{"formula": "Ta2Fe3Ni", "sg": "R-3m", "case": "W substituting for Ta, 1 in 8", "xc": "r2SCAN", "density of electronic states g(E) within roughly 0.4 eV on either side of the Fermi level [states/eV per atom]": 0.897, "spin polarisation in the vicinity of the Fermi level [%]": -4.64, "total magnetic moment per cell [Bohr magnetons]": 14.52, "highest spin magnetic moment among all atomic sites [Bohr magnetons]": 1.772}
{"formula": "orthorhombic WNb2TaP4", "sg": "#25", "case": "N_i (q = 0) defect, calculated in a cell of 32 atoms", "xc": "r2SCAN", "remark": "doubtful: the average over energy may be far from the value at the Fermi level itself, and can even change the other way", "density of electronic states g(E) within roughly 0.4 eV on either side of the Fermi level [states/eV per atom]": 0.319}
{"formula": "tetragonal AgIrRu6", "sg": "#123", "case": "Pt_Ag defect, 1/4 substitution", "xc": "HSE12", "density of electronic states g(E) within roughly 0.4 eV on either side of the Fermi level [states/eV per atom]": 0.743}
{"formula": "Pt2CuAl", "sg": "P4/mmm", "case": "Sn substituting for Al, 1 in 8", "xc": "r2SCAN", "density of electronic states g(E) within roughly 0.4 eV on either side of the Fermi level [states/eV per atom]": 0.211}
{"formula": "cubic RhFe4Cr", "sg": "#216", "case": "V_Fe (q = 0) defect, calculated in a cell of 24 atoms", "xc": "PBEsol", "remark": "doubtful", "density of electronic states g(E) within roughly 0.4 eV on either side of the Fermi level [states/eV per atom]": 1.052, "spin polarisation in the vicinity of the Fermi level [%]": 7.02, "total magnetic moment per cell [Bohr magnetons]": 20.35, "highest spin magnetic moment among all atomic sites [Bohr magnetons]": 2.365}
{"formula": "cubic MoV3", "sg": "#225", "xc": "LDA (VWN)", "density of electronic states g(E) within roughly 0.4 eV on either side of the Fermi level [states/eV per atom]": 1.401}
{"formula": "hexagonal GaPdMg", "sg": "#187", "xc": "PBEsol", "remark": "doubtful", "density of electronic states g(E) within roughly 0.4 eV on either side of the Fermi level [states/eV per atom]": 0.322}
{"formula": "CsCl-type InRh", "case": "Sn_Rh defect, 1/16 substitution", "xc": "PBEsol", "density of electronic states g(E) within roughly 0.4 eV on either side of the Fermi level [states/eV per atom]": 0.521}
{"formula": "tetragonal AgMnSc2C", "sg": "#123", "case": "V_Ag (q = 0) defect, calculated in a cell of 30 atoms", "xc": "PBEsol", "remark": "not the ground state; doubtful: the cells may be in different spin or electronic states, so their differences needn't come from the stated change", "density of electronic states g(E) within roughly 0.4 eV on either side of the Fermi level [states/eV per atom]": 0.811, "spin polarisation in the vicinity of the Fermi level [%]": -19.40, "total magnetic moment per cell [Bohr magnetons]": 8.097, "highest spin magnetic moment among all atomic sites [Bohr magnetons]": 1.981}
{"formula": "trigonal BiSnCuCo", "sg": "#156", "case": "V_Bi (q = 0) defect, calculated in a cell of 36 atoms", "xc": "r2SCAN", "density of electronic states g(E) within roughly 0.4 eV on either side of the Fermi level [states/eV per atom]": 0.632}
{"formula": "tetragonal Ga2Pt2Ca", "sg": "#129", "case": "Pt_Ca (q = 0) defect, calculated in a cell of 30 atoms", "xc": "LDA", "density of electronic states g(E) within roughly 0.4 eV on either side of the Fermi level [states/eV per atom]": 0.405}
{"formula": "filled skutterudite Ru4NdSb12", "case": "Pd_Ru defect, with 25% palladium", "xc": "PBEsol", "density of electronic states g(E) within roughly 0.4 eV on either side of the Fermi level [states/eV per atom]": 0.593, "spin polarisation in the vicinity of the Fermi level [%]": 59.73, "total magnetic moment per cell [Bohr magnetons]": 3.826, "highest spin magnetic moment among all atomic sites [Bohr magnetons]": 3.297}
{"formula": "orthorhombic WHfSi", "sg": "#62", "case": "Co_Si defect, 1/8 substitution", "xc": "SOGGA", "density of electronic states g(E) within roughly 0.4 eV on either side of the Fermi level [states/eV per atom]": 0.481}
{"formula": "Sc4RuCu2Zn", "sg": "R-3m", "case": "neutral Cu-on-Ru antisite, 32-atom cell", "xc": "LDA", "density of electronic states g(E) within roughly 0.4 eV on either side of the Fermi level [states/eV per atom]": 0.745}
{"formula": "tetragonal ScY4P5", "sg": "#87", "case": "O_i (q = 0) defect, calculated in a cell of 30 atoms", "xc": "r2SCAN", "density of electronic states g(E) within roughly 0.4 eV on either side of the Fermi level [states/eV per atom]": 0.081}
{"formula": "Ti2Se3", "sg": "P-31c", "xc": "r2SCAN", "density of electronic states g(E) within roughly 0.4 eV on either side of the Fermi level [states/eV per atom]": 0.653}
{"formula": "tetragonal Cu2Pt2Y", "sg": "#139", "xc": "r²SCAN+SOC", "density of electronic states g(E) within roughly 0.4 eV on either side of the Fermi level [states/eV per atom]": 0.342}
{"formula": "monoclinic Cu3SrGe2", "sg": "#12", "xc": "HSE06", "density of electronic states g(E) within roughly 0.4 eV on either side of the Fermi level [states/eV per atom]": 0.324}
{"formula": "orthorhombic Ir4WTa3", "sg": "#47", "case": "Pd_Ir defect (next to 4 Ir, 6 Ta and 2 W), 1/16 substitution", "xc": "r²SCAN+SOC", "density of electronic states g(E) within roughly 0.4 eV on either side of the Fermi level [states/eV per atom]": 0.603}
{"formula": "Ba2Sc2Sb2P", "sg": "I4/mmm", "xc": "OFR2", "density of electronic states g(E) within roughly 0.4 eV on either side of the Fermi level [states/eV per atom]": 0.864}
{"formula": "tetragonal Al11ZnTi4", "sg": "#99", "case": "Ga_Al defect (site 6 of 7), with 4.55% gallium", "xc": "PBEsol", "density of electronic states g(E) within roughly 0.4 eV on either side of the Fermi level [states/eV per atom]": 0.371}
{"formula": "FeSi-type AlPd", "case": "Cu_Al defect, 1/16 substitution", "xc": "HSEsol", "density of electronic states g(E) within roughly 0.4 eV on either side of the Fermi level [states/eV per atom]": 0.287}
{"formula": "orthorhombic Al2Th2C3", "sg": "#58", "case": "Zr_Th defect, 1/8 substitution", "xc": "AM05", "density of electronic states g(E) within roughly 0.4 eV on either side of the Fermi level [states/eV per atom]": 0.175}
{"formula": "Ti8Al2CN5", "sg": "P-3m1", "case": "Zn substituting for Al, 25% Zn", "xc": "PBEsol", "density of electronic states g(E) within roughly 0.4 eV on either side of the Fermi level [states/eV per atom]": 0.384}